Calculated properties

According to EAM (force field), Fe2Pd8Ag (100) in C2/m (13.2 Å thick film) has a surface energy σ of 1.87 J m⁻².